Calculated properties

Within hybrid DFT (HSE06), FrAg(NO3)2 (C2/m) is found to have a computed smallest valence-to-conduction band separation at the same k-point of 4.55 eV, a bandgap calculated with spin–orbit coupling (SOC) of 4.51 eV and a computed minimum direct band gap with spin-orbit coupling of 4.51 eV. VAgLi₂Cl₆ (R3) was studied in r2SCAN+U, where its computed smallest valence-to-conduction band separation at the same k-point equals 1.23 eV.